Calculated properties

formula, space group, case, theory, remark, result
FeNiPdPt, "R3m, no. 160", -, HSE06 hybrid DFT, -, density of states within about 0.2 eV of the Fermi level 0.390 states/eV per atom; spin polarisation near the Fermi level -38.99 %; largest spin moment on one atom 3.399 μB
Rh₂SrZn, "R-3m, no. 166", -, r2SCAN+D3(BJ)-ATM, -, density of states within about 0.2 eV of the Fermi level 0.665 states/eV per atom; mean Fermi velocity 2.541 10⁵ m/s
NiSi₂Ti, -, "(100) slab, slab thickness of about 11 Å, indexed in the ordered cell, Ti atoms nearest the surface replaced with Zr", DFT (PBEsol), -, density of states within about 0.2 eV of the Fermi level 0.712 states/eV per atom
Pd₃W, "Pmmn, no. 59", -, r2SCAN+SOC, -, density of states within about 0.2 eV of the Fermi level 0.611 states/eV per atom
CuPdScSn, "F-43m, no. 216", -, MVS, -, density of states within about 0.2 eV of the Fermi level 0.340 states/eV per atom; mean Fermi velocity 5.514 10⁵ m/s
Ge₃RuSr, "P6₃/mmc, no. 194", -, DFT (PBEsol), doubtful, density of states within about 0.2 eV of the Fermi level 0.359 states/eV per atom
Al₃Cr, "P6₃/mmc, no. 194", -, DFT (PBEsol), -, density of states within about 0.2 eV of the Fermi level 0.500 states/eV per atom; spin polarisation near the Fermi level 2.18 %; largest spin moment on one atom 2.246 μB; magnetocrystalline anisotropy (positive for an easy axis) -0.003 meV/atom; magnetocrystalline anisotropy per volume (positive for an easy axis) -0.039 MJ/m³; orbital moment of the most magnetic element -0.011 μB
Hf₅Ru₆Zr, "Cmmm, no. 65", "(010) face, d_slab = 13.6 Å", GAM, -, density of states within about 0.2 eV of the Fermi level 0.521 states/eV per atom
Ag₂AlCu₃, -, "(001) slab, slab thickness of about 13 Å, indexed in the ordered cell, Ag atoms nearest the surface replaced with Ni", r2SCAN meta-GGA, -, density of states within about 0.2 eV of the Fermi level 0.441 states/eV per atom
PtCuAl4, C2/m, "(100) surface, 20.2 Å film", HSEsol, -, density of states within about 0.2 eV of the Fermi level 0.313 states/eV per atom
Ir₃Rh, "Pm-3m, no. 221", "(111) face, d_slab = 13.2 Å", r2SCAN meta-GGA, doubtful, density of states within about 0.2 eV of the Fermi level 1.106 states/eV per atom
ZrTaAlC, P63mc, -, r2SCAN meta-GGA, -, density of states within about 0.2 eV of the Fermi level 0.316 states/eV per atom
Ga₂Sr₂Zn, "C2/m, no. 12", "(010) face, d_slab = 4.7 Å", HSE06 hybrid DFT, -, density of states within about 0.2 eV of the Fermi level 0.489 states/eV per atom
ThCr2Si2-type BaRu2As2, I4/mmm, "(101) surface, 11.8 Å film", vdW-DF, -, density of states within about 0.2 eV of the Fermi level 0.621 states/eV per atom
InNZr₂, "Cmcm, no. 63", "(001) face, d_slab = 4.6 Å", HSEsol, -, density of states within about 0.2 eV of the Fermi level 0.356 states/eV per atom
SrCo2PAs, I4mm, -, MGGAC, -, density of states within about 0.2 eV of the Fermi level 0.529 states/eV per atom; spin polarisation near the Fermi level 27.53 %; largest spin moment on one atom 0.624 μB
AlAu₂Ca, "R-3m, no. 166", "(11-20) face, d_slab = 4.5 Å", HSEsol, doubtful, density of states within about 0.2 eV of the Fermi level 0.275 states/eV per atom
S₄Se₂Sn₂V, "C2/m, no. 12", -, rev-vdW-DF2, -, density of states within about 0.2 eV of the Fermi level 0.516 states/eV per atom; spin polarisation near the Fermi level 64.08 %; largest spin moment on one atom 1.006 μB
AgIn₅, "P4/mmm, no. 123", "(110) face, d_slab = 4.6 Å", r2SCAN meta-GGA, -, density of states within about 0.2 eV of the Fermi level 0.564 states/eV per atom
AlFrGe, "P4/nmm, no. 129", -, HSE06 hybrid DFT, -, density of states within about 0.2 eV of the Fermi level 0.076 states/eV per atom
InAl8, I4/mmm, "(100) surface, 4.4 Å film", DFT (PBEsol), -, density of states within about 0.2 eV of the Fermi level 0.564 states/eV per atom
AgAu₄Pt, "Cmc2₁, no. 36", "(010) face, d_slab = 14.8 Å", r2SCAN meta-GGA, "doubtful: the cells may differ in a second way, such as a distortion that only some of them made, so their differences needn't come from the stated change", density of states within about 0.2 eV of the Fermi level 0.322 states/eV per atom
AlCuPt, "P-3m1, no. 164", -, r2SCAN meta-GGA, -, density of states within about 0.2 eV of the Fermi level 0.293 states/eV per atom
HfSi₂Ta₂Zr, -, "(100) slab, t ≈ 8 Å, outermost Ta atoms replaced with V", vdW-DF-cx, -, density of states within about 0.2 eV of the Fermi level 1.099 states/eV per atom